BaMg3GeN4 (space group Cm, No. 8), at T = 300 K
functional: DFT (r2SCAN)
ω at 50% κph accumulation (100 nm grains): 113 cm-1
ω at 90% κph accumulation (100 nm grains): 337 cm-1